DFT results

## 4H-SiC, scandium on the carbon site, 4H host, Sc at a hexagonal C site (off-site relaxed, interstitial + vacancy-like), charge +3, 2 unpaired electrons
HSE results
remark: from a small supercell, whose images affect the defect strongly
Sc–C distance for the 2 nearest C atoms among the neighbors of Sc and of its initial site: 2.17 Å
Sc–C bond-stretching force constant k (2 closest C among the neighbours of Sc and of its original site): 8.1 eV/Å²
minimum scandium–silicon separation within the combined coordination environment of Sc and its starting site: 2.31 Å
Sc–Si stretching force constant for the nearest Si among the neighbors of Sc and of its initial site: 14.2 eV/Å²
Sc–C distance (3rd to 4th nearest C among the neighbors of Sc and of its initial site): 2.42 Å
Sc–C stretching force constant for the 3rd to 4th nearest C among the neighbors of Sc and of its initial site: 2.4 eV/Å²